Crystal  Space group  System  Method  Remark  Result
Na2PdF4(001) surface  P21/c  terminated by F over Na  DFT (r2SCAN)  -  surface energy 0.3 J/m2
LaCu0.75Pt0.25Ge2  Cmcm  random alloy  DFT (r2SCAN)  -  energy of formation -0.8 eV/atom
BaMn3(P2O7)2(100) surface  P21/c  terminated by half a plane of MnO2 over O, from the bulk band edges  hybrid DFT (HSE06)  -  ionization energy 7.7 eV
Cu2In2Te3S  C2  (20-1) surface, ending in Cu over S, from the bulk band edges  r2SCAN+rVV10  -  electron affinity 4.7 eV
Ca2CoRhO6  P-1  -  DFT (r2SCAN)  -  energy of formation -1.9 eV/atom
Zn4B6O13  I-43m  N on O's site, site 2a at 0 0 0  r2SCAN with HSE06 band edges  further charges may be stable  transition level above valence band (0/-1) 2.02 eV; transition level below conduction band (0/-1) 3.46 eV
BaCaCuO3(11-1) surface  C2/m  terminated by Ca over 2 O  DFT (r2SCAN)  -  empty surface states below conduction bottom 0.36 eV; tensile surface stress averaged over directions 1.0 N/m
Rb2W3O9(TeO3)  P31c  neutral oxygen vacancy (V(O)), site 6c at 0.13 0.26 0.88, O-rich  DFT (r2SCAN)  -  unrelaxed formation energy 3.81 eV; change of net moment 0.0 μB
ordered SnTe0.5Se0.5(0001) surface  R3m  terminated by Sn over Se and, on the other side, terminated by Te over Sn  r2SCAN+rVV10  -  mean surface energy 0.32 J/m²; mean tensile surface stress averaged over directions 1.0 N/m
Ti4C3N  R-3m  -  DFT (r2SCAN)  -  nearest neighbours (Ti–C) 2.12 Å; nearest neighbours (Ti–N) 2.17 Å
Hg0.933Ge0.067Te  F-43m  random alloy  r2SCAN+rVV10  -  mean nearest neighbour distances (Hg–Te) 2.83 Å; mean nearest neighbour distances (Ge–Te) 2.85 Å
kesterite AgCuZnSnSe4  -  zinc on the copper site (Zn(Cu))  r2SCAN+rVV10 with HSE06 band edges  -  transition level above valence band (+1/0) 0.78 eV; transition level below conduction band (+1/0) 0.01 eV
β-trisilicon tetranitride  -  zinc on the silicon site (Zn(Si))  r2SCAN with HSE06 band edges  further charges may be stable  transition level above valence band (0/-1) 1.03 eV; transition level below conduction band (0/-1) 4.74 eV; transition level above valence band (-1/-2) 1.73 eV; transition level below conduction band (-1/-2) 4.04 eV
AgCd2GaSe4  I-42m  gallium vacancy (V(Ga)), in the growth that favours it most  r2SCAN+rVV10 with HSE06 band edges  further charges may be stable  formation energy with Fermi level at valence band top (charge +3) 2.06 eV; formation energy with Fermi level at valence band top (charge +2) 1.93 eV; formation energy with Fermi level at valence band top (charge +1) 2.11 eV; formation energy with Fermi level at valence band top (charge 0) 2.23 eV; formation energy with Fermi level at valence band top (charge -1) 3.02 eV; formation energy with Fermi level at valence band top (charge -2) 3.97 eV
BN  F-43m  C on N's site next to S on N's site  hybrid DFT (HSE06)  -  binding energy (positive if they attract) (C_N(0) + S_N(+1) → C_N–S_N(+1)) 0.49 eV; binding energy (positive if they attract) (C_N(-1) + S_N(+1) → C_N–S_N(0)) 0.92 eV
Sm4N2S3  C2/m  neutral sulfur vacancy (V(S)), site 4i at 0.17 0 0.78, S-rich  DFT (r2SCAN)  -  defect formation energy 4.9 eV
MgPt3O6  Cmmm  nitrogen on the oxygen site (N(O)), site 8p at 0.21 0.37 0, in equilibrium with the phases into which the crystal would decompose  r2SCAN with HSE06 band edges  -  formation energy with Fermi level at valence band top (charge 0) 2.36 eV; formation energy with Fermi level at valence band top (charge -1) 2.76 eV
PZT 75/25  Cm  -  DFT (r2SCAN)  -  energy of formation -2.7 eV/atom
ordered Hf0.5Zr0.5O2  Pc  pair made of titanium on the hafnium site and yttrium on the hafnium site (Ti(Hf)–Y(Hf)), an ordered alloy  hybrid DFT (HSE06)  -  binding energy (positive if they attract) (Fermi level at mid-gap) 0.14 eV; binding energy (positive if they attract) (Fermi level at the conduction band's bottom) -0.29 eV; binding energy (positive if they attract) (between neutral defects) 0.27 eV
ZrSe0.333S2.667  P21/m  random alloy  r2SCAN+rVV10  -  mixing energy 3.0 meV/atom; interaction parameter 0.041 eV per shared site; density 3.96 g/cm³; volume above Vegard's law 0.2 %
Cu2Al2Te3S(001) surface  C2  terminated by Cu over Te, from the bulk band edges  r2SCAN+rVV10  -  ionization energy 4.9 eV
lead(IV) fluoride(001) surface  I4/mmm  terminated by F over PbF2, from the bulk band edges  hybrid DFT (HSE06)  -  ionization energy 12.3 eV
Na2Ni(SeO4)2·2H2O(01-1) surface  P-1  terminated by Na over H, from the bulk band edges  r2SCAN+U  -  ionization energy 6.4 eV
octalithium plumbate  R-3  lithium vacancy (V(Li)), site 18f at 0.02 0.37 0.88  r2SCAN with HSE06 band edges  further charges may be stable  zero phonon line (electron capture at charge 0) 2.94 eV; relaxation energy (electron capture at charge 0) 1.20 eV; mean phonon energy (electron capture at charge 0) 62 meV; lower bound on the Huang Rhys factor (electron capture at charge 0) 19.4; classical barrier to nonradiative capture (electron capture at charge 0) 0.63 eV; emission peak if radiative (electron capture at charge 0) 1.74 eV